Computed values

Cd2PbHg3S3Se3 (No. 157)
functional: GGA-PBEsol
remark: doubtful: it includes the strain energy of another functional's geometry
energy of mixing from CdHgSSe and PbHgSSe in the P3m1 structure: -5.892 meV/atom